First-principles data

| Crystal | Space group | Functional | Band center of the strongest IR absorption [1/cm] | IIR of the strongest band [km/mol] | Total infrared absorption intensity [km/mol] | Highest longitudinal-optic (LO) polar mode frequency [1/cm] |
|---|---|---|---|---|---|---|
| BaPtV2O8 | C2/m | r²SCAN | 715 | 4620 | 11012 | 958 |
| Na2PdO3 | C2/m | r²SCAN | 490 | 656 | 2421 | 599 |
| BaTa2N4 | Cc | r²SCAN | 723 | 2334 | 11068 | 972 |
| SrSnO3 | Imma | r²SCAN | 635 | 508 | 3682 | 748 |
| YBi(BO3)2 | R-3 | r²SCAN | 1200 | 6684 | 10893 | 1345 |
| MgZrWO6 | P4_2nm | r²SCAN | 240 | 2927 | 14058 | 869 |
| HgZnSe2 | Cm | r²SCAN+rVV10 and r²SCAN | 145 | 146 | 779 | 233 |
| Ag3NbTe4 | P-43m | r²SCAN+rVV10 and r²SCAN | 234 | 104 | 148 | 236 |
| LaCu2ScO2Se2 | P4mm | r²SCAN | 302 | 3418 | 6554 | 566 |
| Ti2Ni2GaBi | I-42d | r²SCAN | 286 | 836 | 2576 | 307 |
| PdB2O4 | I-42d | r²SCAN | 973 | 1117 | 6370 | 1181 |
| SrAgScS3 | P21/m | r²SCAN | 168 | 584 | 2837 | 346 |
| MgRuF6 | P-31c | r²SCAN and HSE06 | 545 | 753 | 2659 | 698 |
| Sc4SeS5 | C2/m | r²SCAN | 291 | 2115 | 8306 | 426 |
| CsRb2SiF7 | P4/mbm | r²SCAN | 709 | 1072 | 2630 | 781 |
| BaZnF4 | Pnma | r²SCAN | 152 | 250 | 1333 | 516 |
| CuSO4 | Pnma | r²SCAN and HSE06 | 1180 | 972 | 4401 | 1294 |
| NiV2O6 | C2/c | r²SCAN+U and HSE06 | 671 | 4676 | 10075 | 1044 |
| Ca4P2O | I4/mmm | r²SCAN | 176 | 1473 | 5079 | 504 |
| full-Heusler Sr2AuBi | - | r²SCAN+rVV10 and r²SCAN | 102 | 767 | 774 | 123 |
| LaMg3P3 | P6_3/mmc | r²SCAN | 259 | 2198 | 4711 | 441 |
| MgZnSeS | R3m | r²SCAN | 346 | 488 | 1143 | 387 |
| VO3 | C2/m | r²SCAN+rVV10 and HSE06 | 486 | 1776 | 4815 | 1137 |
| Sr2CrSnO6 | C2/m | r²SCAN+U and HSE06 | 242 | 1973 | 12223 | 784 |